- BaSr$_2$Zn$_3$O$_6$ in C2, at 3 GPa: DFT (r2SCAN) V/N 15 Å³ per atom
- La$_3$AlO in Pm-3m: PET-OMAD-S (machine-learned potential) longitudinal acoustic velocity (polycrystalline average) 3.948 km/s, transverse acoustic velocity v$_T$ in polycrystalline form 1.991 km/s, elastic-constant Debye temperature T$_D$ 227.0 K
- Mg$_3$Hg$_2$Se$_5$ in I-4m2: DFT (PBEsol) elastic stiffness constant C$_{13}$ 43.24 GPa, elastic stiffness constant C$_{33}$ 56.16 GPa, elastic stiffness constant C$_{44}$ 21.67 GPa, Voigt-Reuss-Hill Poisson ratio ν$_{VRH}$ 0.364, longitudinal acoustic velocity (polycrystalline average) 3.584 km/s, transverse acoustic velocity v$_T$ in polycrystalline form 1.656 km/s
- BaN2 in C2/c: r2SCAN-L D(E) averaged from about 0.2 eV below to about 0.2 eV above E$_F$ 0.515 states/eV per atom
- Zr$_2$Si$_2$TeSe in P4mm: DFT (r2SCAN) (remark: without LO-TO splitting) top zone-centre optical mode 340 cm⁻¹
- W$_3$TiC$_4$ in Pmm2: DFT-LDA (remark: doubtful: it includes the strain energy of another functional's geometry) ΔH$_f$ -0.2 eV/atom
- InGa$_3$As$_4$ in Amm2: mBEEF computed band gap 0.3 eV; vs observed: In0.25Ga0.75As (alloy, F-43m): band gap = 1.18 eV (film, strained on GaAs, optical measurement)
- InAl$_4$Sb$_5$ in I-4: PET-OMAD-S (machine-learned potential) (remark: without LO-TO splitting) top zone-centre optical mode 307 cm⁻¹
- TiTe$_2$ in Fd-3m: MS0 ΔH$_f$ -0.7 eV/atom; vs observed: TiTe2 (P-3m1): formation enthalpy = -50.9 kcal/mol
- BiSb$_3$Se$_6$ in Cm: PET-OMAD-S+D3(BJ) (machine-learned potential) (remark: without LO-TO splitting) top zone-centre optical mode 206 cm⁻¹
- hcp Au: EAM (force field) wavenumber of the lowest-lying optical phonon at the Brillouin zone centre (negative if imaginary) 46.96 cm⁻¹
- Ca$_2$Sb$_2$O$_7$ in C2/m: DFT (r2SCAN) wavenumber of the lowest-lying optical phonon at the Brillouin zone centre (negative if imaginary) 84.54 cm⁻¹, mean clamped-ion dielectric constant 3.113, isotropically averaged refractive index n(λ → ∞) 1.764